Calculated properties

Compound & Space group & Case & Method & Remark & Result \\
\hline
N1 Tm3 Zn1 & Pnma, no. 62 & (100) slab & DFT (r2SCAN) & - & work function 2.63 eV \\
B1 Ni6 Zn2 & Fm$\bar{3}$m, no. 225 & - & r2SCAN+rVV10 & the magnetic order is undecided & net moment 0.06 μB per atom \\
Mn21 O40 & P1, no. 1 & - & r2SCAN+U & - & shear modulus 66 GPa; Young's modulus 167 GPa \\
Sn2 Te3 & Pnma, no. 62 & (102) slab & r2SCAN+rVV10 & - & work function 4.95 eV \\
As1 Bi1 Te3 & P2$_1$/m, no. 11 & - & hybrid DFT (HSE06) & - & calculated least direct gap 1.13 eV; calculated band gap with spin-orbit coupling 0.39 eV \\
Dy1 Tl1 & Pm$\bar{3}$m, no. 221 & (211) slab & DFT (r2SCAN) & - & surface energy 0.94 J/m² \\
C1 Sn1 Ta3 & Cmcm, no. 63 & - & DFT (r2SCAN) & - & net moment 0.00 μB per atom \\
clinopyroxene Ge2NaO6Sc & - & - & a learned potential, on slabs that it relaxed and DFT didn't & - & mean surface energy of the equilibrium shape, from slabs that a learned potential relaxed and DFT didn't 1.09 J/m²; share of the equilibrium shape on its main form of face, from slabs that a learned potential relaxed and DFT didn't 52 %; flatness of the equilibrium shape, from slabs that a learned potential relaxed and DFT didn't 1.08; elongation of the equilibrium shape, from slabs that a learned potential relaxed and DFT didn't 1.21; sphericity of the equilibrium shape, from slabs that a learned potential relaxed and DFT didn't 0.87 \\
Ag16 In1 Se32 Y15 & P1, no. 1 & (1$\bar{1}$1) slab & DFT (r2SCAN) & - & surface energy 0.55 J/m² \\
Au1 Pd6 Zn1 & C2/m, no. 12 & - & DFT (r2SCAN) & - & shear modulus 45 GPa; Young's modulus 124 GPa \\
As2 O6 Sr1 & P$\bar{3}$1m, no. 162 & - & r2SCAN+rVV10 & - & volume 12.3 Å³ per atom \\
YZrGe & P4/nmm & (001) surface, slab: large & DFT (r2SCAN) & - & adsorption energy of O by r2SCAN -1.289 eV \\